DFT results

cubic GeS (F-43m, no. 216)
functional: PET-MAD-S 1.6 (machine-learned potential)
remark: doubtful: it includes the strain energy of another functional's geometry
energy relative to the rocksalt structure: 265.5 meV/atom

GeTe (P63mc)
functional: DFT (LDA)
energy relative to the rocksalt structure: 191.8 meV/atom